Computed values

formula	symmetry	case	functional	remark	result
CH3N adsorbed on N/Ti-terminated TiN(100)	-	-	r²SCAN+rVV10//rev-vdW-DF2	the same calculation in rev-vdW-DF2 missed its lab check	formation energy taking CH4(g), NH3(g) and H2(g) as reference states 1.31 eV
the aqueous cleavage of the Si-O bond of Si(OH)3-OSiF3 (a cluster model of SiO2) by water	-	3 further explicit waters, in pure water, associative path	PBE0-D3(BJ)/SMD//B3LYP-D4	this method missed its lab check; the change with temperature is unreliable	log10 k (Eyring, per bond, k in s⁻¹, 80 °C, pure water) 0.5; log10 k (Eyring, per bond, k in s⁻¹, 160 °C, pure water) 1.0
gas-phase dissociative ionization e⁻ + acnac → CH3CCHC(O)CH3⁺ + NMe + 2 e⁻	-	parent molecule: the neutral radical of the 4-methylamino-3-penten-2-onato ligand	CCSD(T)//ωB97X-D3(BJ)	not checked against measurements	0 K thermochemical threshold energy 11.56 eV
non-crystalline InGaZnO4 formed by cooling at 3 kelvin per picosecond	-	Zn atom (bonded to 4 O; 3.48 Å from the defect) at interstitial H (charge -1; as a hydroxyl; nearest metals Zn at 2.3 Å, Ga at 2.3 Å, In at 2.5 Å, Ga at 2.8 Å and In at 2.8 Å)	HSE06 on r²SCAN geometries	such values missed their lab check; a learned potential made the glass; it may ionize in a larger cell; metals trap two of the electrons, and in HSE06 such forms are almost never as stable as charge +1	⁶⁷Zn quadrupole coupling C_Q (eQV_zz/h) 6.0 MHz
orthorhombic NiLuGe	Pnma	crystal structure from r2SCAN, cell edges b, a, c in order of increasing length	PBEsol + Boltzmann transport with a constant mean free path	not checked against measurements	transverse orbital magnetoresistance ratio averaged over three axes for field times mean free path of 100 T nm 2.2 %; transverse orbital magnetoresistance ratio averaged over three axes for field times mean free path of 1000 T nm 45 %; orbital magnetoresistance with field parallel to current (average of three axes, B times mean free path = 100 T nm) 1.4 %; orbital magnetoresistance with field parallel to current (average of three axes, B times mean free path = 1000 T nm) 24 %
gas-phase dissociative electron attachment e⁻ + ScCl2(OEt) → ScCl(OEt) + Cl⁻	-	-	ωB97M-V//ωB97X-D3(BJ)	not checked against measurements	0 K thermochemical threshold energy 1.65 eV
amorphous indium-gallium oxide (3:1 In:Ga)	-	O atom (bonded to 2 In and 2 Ga at 1.88 to 2.31 Å), no defects, quench #1	r2SCAN	such values missed their lab check; a learned potential made the glass	¹⁷O quadrupole coupling C_Q (eQV_zz/h) 2.60 MHz; asymmetry η_Q of the quadrupole coupling tensor 0.32
CH2CO* → CH2C* + O* on Cu(111)	-	-	rev-vdW-DF2	-	C-O separation at the saddle point for the dissociating bond 1.99 Å; magnitude of the TS imaginary frequency with the slab atoms held fixed 398 1/cm; total net Bader charge of the adsorbed species in the TS geometry -1.05 e; ZPE(TS) − ZPE(reactant state) -0.06 eV